Simulation summary

| crystal | symmetry | functional | remark | result |
|---|---|---|---|---|
| MgMnScS4 | C2/c | r2SCAN | - | largest sphere-integrated spin magnetic moment 3.69 Bohr magnetons; mean spin-splitting energy over the uppermost 1 eV of the occupied bands 0.036 eV; mean spin-splitting energy over the first 1 eV of the unoccupied bands 0.052 eV; total energy of the lowest non-AM ordering minus that of the lowest AM ordering 5.7 meV per magnetic atom |
| Y3Cu8Zn | R3m | r2SCAN | - | absorptive part of the interband relative permittivity at 0.5 eV 105; absorptive part of the interband relative permittivity at 0.75 eV 62; absorptive part of the interband relative permittivity at 1 eV 43; absorptive part of the interband relative permittivity at 1.25 eV 31; absorptive part of the interband relative permittivity at 1.5 eV 22; absorptive part of the interband relative permittivity at 2 eV 15 |
| CsCr₃Se₃ (cesium chromium selenide) | P6₃/m, #176 | r2SCAN | - | total magnetic moment per atom 0.00 μB/atom |
| HfIr₂Si₂ (hafnium iridium silicide) | P4/nmm, #129 | r2SCAN | - | resistivity × MFP, worst axis 22.4 ×10⁻¹⁶ Ω m² |
| C₉H₁₅N₅O₃ | P-1, #2 | r2SCAN+rVV10 | - | elastic constant C45 0.5 GPa; elastic constant C46 1.3 GPa; elastic constant C56 1.7 GPa |
| β-Na₂PO₃F | - | r2SCAN | - | mean Bader charge on sodium atoms 0.90 e; mean Bader charge on phosphorus atoms 3.86 e; mean Bader charge on oxygen atoms -1.60 e; mean Bader charge on fluorine atoms -0.87 e |
| Ca₂VWO₆ (calcium vanadium tungsten oxide) | C2/m, #12 | r2SCAN+U shifted to the HSE06 gap | - | refractive index in the long-wavelength limit 2.87; ε∞ 8.26; real part of the complex refractive index at 589 nm 1.26; optical birefringence (λ → ∞) 0.244; birefringence Δn at 589 nm 0.482; E_onset (direct absorption, α = 1/μm) 1.44 eV |
| Sc-Ni-Au compound Sc₃Ni₂Au | P4/mmm, #123 | r2SCAN | metallic, and in good metals electrons carry most of the heat | bulk/shear modulus ratio 2.68; longitudinal wave velocity 4.86 km/s; transverse wave speed cT 2.43 km/s; vm 2.72 km/s; TD 316 K; minimum lattice thermal conductivity 0.82 W/(m·K) |